Calculated properties

r2SCAN gives BeZnSeTe (Pmm2, no. 25) (under biaxial strain of -2% in the (010) plane) a unit-cell parameter a of 3.898 Å, a unit-cell parameter b of 4.057 Å, a length of lattice vector c of 5.572 Å, a ρ of 5.295 g/cm3, an average nearest-neighbor distance of 2.361 Å and a smallest first-neighbour distance of tellurium of 2.434 Å.